## zinc-blende GaP in F-43m, Hg on Ga's site, charge 0, spin 1/2, about Cs symmetry, nucleus: Ga with 4 P at 2.34 to 2.37 Å, 2.34 Å from the atom with the most spin, mean of 2 alike
HSE06 results
remark: probably depends on the cell's size; sensitive to the k-mesh; the isotropic part lacks core polarization
principal value of A(⁶⁹Ga) closest to zero: -35.8 MHz
middle principal value of A(⁶⁹Ga) by magnitude: -42.1 MHz
largest-magnitude principal value of the ⁶⁹Ga hyperfine tensor: -43.7 MHz

## beta-Ga2O3 in C2/m, Au on Ga's site, charge +1, spin 1/2, on the Ga site with 6 O at a mean 2.00 Å, about C1 symmetry, nucleus: Ga with 6 O at 1.91 to 2.15 Å, 3.13 Å from the atom with the most spin
HSE06 results
remark: the isotropic part lacks core polarization
principal value of A(⁶⁹Ga) closest to zero: -35.5 MHz
middle principal value of A(⁶⁹Ga) by magnitude: -37.6 MHz
largest-magnitude principal value of the ⁶⁹Ga hyperfine tensor: -38.2 MHz